| formula | space group | functional | remark | result |
|---|---|---|---|---|
| FeSn$_{2}$V$_{3}$(PO$_{4}$)$_{6}$ | #1 | r2SCAN+U | - | atomic volume 12.9 Å³ per atom |
| K2Y2HfSe6 | C2/m | r2SCAN+rVV10 | - | V$_{zz}$(K) -1.46 ×10²¹ V/m²; (V$_{xx}$ − V$_{yy}$)/V$_{zz}$ at the K site 0.17; K quadrupolar coupling magnitude 2.12 MHz; highest K NQR frequency 1.07 MHz; V$_{zz}$(Y) 1.00 ×10²¹ V/m²; (V$_{xx}$ − V$_{yy}$)/V$_{zz}$ at the Y site 0.27 |
| Sc$_{2}$MgIr$_{2}$ | #71 | r2SCAN meta-GGA | - | atomic volume 18.2 Å³ per atom |
| Y5SnSe5 | C2/m | r2SCAN+rVV10 | - | orbital-resolved DOS at E$_{F}$ for Y 4d (eV⁻¹ per Y atom) 0.36; orbital-resolved DOS at E$_{F}$ for Sn 5s (eV⁻¹ per Sn atom) 0.001; orbital-resolved DOS at E$_{F}$ for Sn 5p (eV⁻¹ per Sn atom) 0.096; orbital-resolved DOS at E$_{F}$ for Se 4p (eV⁻¹ per Se atom) 0.036 |
| NaTlPdF$_{6}$ | #102 | HSE06 hybrid DFT | - | calculated minimum direct band gap 3.27 eV |
| Y$_{2}$FeGa | #123 | r2SCAN meta-GGA | - | density of electronic states at ε$_{F}$ 0.80 per eV per atom |
| Cd$_{2}$MnSbO$_{6}$ | #12 | r2SCAN+U | - | net magnetization 0.00 μ_B/atom |
| RbYCl$_{4}$ | #15 | HSE06 hybrid DFT | - | calculated E$_{g}$ 5.93 eV |
| hydrogen silsesquioxane (H$_{2}$Si$_{2}$O$_{3}$) | #148 | r2SCAN+rVV10 | - | H 1s PDOS per atom integrated over occupied states 1.1; VBM-referenced center of mass of the occupied H 1s partial DOS -1.88 eV; Si 3p PDOS per atom integrated over occupied states 1.2; VBM-referenced center of mass of the occupied Si 3p partial DOS -3.67 eV; O 2p PDOS per atom integrated over occupied states 5.2; VBM-referenced center of mass of the occupied O 2p partial DOS -2.81 eV |
| Pt$_{2}$TiSn | #63 | r2SCAN meta-GGA | - | imaginary part of the interband dielectric function at 3 eV 17; imaginary part of the interband dielectric function at 5 eV 10 |
| Cs2YAcS4 | P2/m | r2SCAN+rVV10 | - | atomic volume 31.6 Å³ per atom |
| CaPt$_{2}$Ga$_{5}$ | #71 | r2SCAN meta-GGA | - | orbital-resolved DOS at E$_{F}$ for Ca 3d (eV⁻¹ per Ca atom) 0.17; orbital-resolved DOS at E$_{F}$ for Pt 5d (eV⁻¹ per Pt atom) 0.17; orbital-resolved DOS at E$_{F}$ for Ga 4s (eV⁻¹ per Ga atom) 0.041; orbital-resolved DOS at E$_{F}$ for Ga 4p (eV⁻¹ per Ga atom) 0.22 |
| ScRhO$_{3}$ | #14 | r2SCAN meta-GGA | - | electron effective mass 5.30 m₀ |
| MoPt | #51 | r2SCAN meta-GGA | metallic, and in good metals electrons carry most of the heat | electronic thermal conductivity from the Wiedemann–Franz law at 300 K 41 W/mK; bulk modulus divided by modulus of rigidity 1.98; v$_{l}$ 5.57 km/s; transverse acoustic velocity 3.06 km/s; mean sound speed 3.41 km/s; characteristic Debye temperature Θ 411 K; minimum lattice thermal conductivity 1.1 W/mK |
| K7SrY2B15O30 | R32 | r2SCAN meta-GGA | - | K 3p PDOS per atom integrated over occupied states 6.0; VBM-referenced center of mass of the occupied K 3p partial DOS -11.30 eV; Y 4d PDOS per atom integrated over occupied states 1.1; VBM-referenced center of mass of the occupied Y 4d partial DOS -2.52 eV; B 2p PDOS per atom integrated over occupied states 1.1; VBM-referenced center of mass of the occupied B 2p partial DOS -4.48 eV |
| Sr$_{3}$Co$_{2}$NbO$_{9}$ | #5 | r2SCAN+U | - | effective mass of holes in a direction inclined at 12° to [10$\bar{1}$] 0.44 m₀; hole effective mass along the b axis 1.4 m₀; effective mass of holes in a direction inclined at 7° to [101] 4.3 m₀ |
| Ba3Zn4Sn4 | Immm | r2SCAN meta-GGA | - | mean net atomic charge of Ba from Bader analysis 1.25 e; mean net atomic charge of Zn from Bader analysis -0.16 e; mean net atomic charge of Sn from Bader analysis -0.78 e |
| ordered AlSb$_{0.5}$P$_{0.5}$ | #115 | r2SCAN+rVV10 | - | V$_{zz}$(Al) 0.20 ×10²¹ V/m²; (V$_{xx}$ − V$_{yy}$)/V$_{zz}$ at the Al site 0.01; Al quadrupolar coupling magnitude 0.711 MHz; highest Al NQR frequency 0.213 MHz; V$_{zz}$(Sb) 5.90 ×10²¹ V/m²; (V$_{xx}$ − V$_{yy}$)/V$_{zz}$ at the Sb site 0.00 |
| Rb$_{3}$Li$_{2}$RhF$_{9}$ | #164 | r2SCAN shifted to the HSE06 gap | - | refractive index n (λ → ∞) 1.55; high-frequency dielectric constant 2.40; n(589 nm) 1.59; static electronic birefringence 0.001; refractive-index anisotropy at 589 nm 0.027; photon energy hν at the 1 per micron onset of direct absorption 2.36 eV |
| Tl$_{5}$AcS$_{4}$ | #12 | r2SCAN+rVV10 | - | ΔE$_{hull}$ 35 meV/atom; cohesive energy per atom 3.71 eV atom⁻¹; ρ$_{calc}$ 7.62 g/cc; spin-orbit-corrected formation energy per atom -0.862 eV atom⁻¹ |
| CsNpSiS$_{4}$ | #2 | r2SCAN+rVV10 | - | nearest-neighbour Si–S distance 2.10 Å; nearest-neighbour Np–S distance 2.84 Å; nearest-neighbour Cs–S distance 3.44 Å |
| tantalum oxytrifluoride (TaOF$_{3}$) | #136 | HSE06 hybrid DFT | - | calculated E$_{g}$ 5.67 eV |
| Ba$_{2}$Ir$_{3}$PtSn$_{4}$ | #115 | r2SCAN meta-GGA | - | density of electronic states at ε$_{F}$ 0.78 per eV per atom |
| AcAl$_{2}$AmO$_{6}$ | #138 | r2SCAN meta-GGA | - | net magnetization 0.60 μ_B/atom |